Calculated properties

We ran r²SCAN on an unbroken, regular Zn-O bond in the vicinity of the a-SiO2-on-a-InGaZnO4 interface (model no. 2) (0.1 Å into the amorphous SiO2 from interface 1, total charge 0, reaction: Zn-O + HF → Zn-F + H-O) (remark: one path at one site in one model; may include a change elsewhere in the stack; not checked against measurements) and found that its forward energy barrier is 0.45 eV, its Ea,rev is 0.97 eV and its ΔE_rxn is -0.51 eV. We ran RPBE on the nitrogen dangling bond backed by two silicon atoms in the vicinity of the interface between a nitrided SiO2 film and (001)-oriented silicon (1.9 Å into the amorphous SiO2 from interface 2, total charge 0, reaction: N-H → bare N + H in a nearby bond) (remark: one path at one site in one model; not checked against measurements) and found that its forward energy barrier is 3.26 eV, its Ea,rev is 0.47 eV and its ΔE_rxn is 2.79 eV.